compound; symmetry; case; theory; total spin population on the N atoms [electrons]; total spin population on the Si atoms [electrons]
β-Si3N4; P6_3/m; native Si interstitial, net charge -1, electron spin 1/2, roughly Cs local symmetry; PBEsol on HSE06 geometries; 0.31; 0.69